Calculated properties

* sodium monosulfide (Pnma): r2SCAN meta-GGA ΔH_f -1.24 eV per atom [experiment: Na2S (Fm-3m): formation enthalpy -366.1 kJ/mol (298 K)]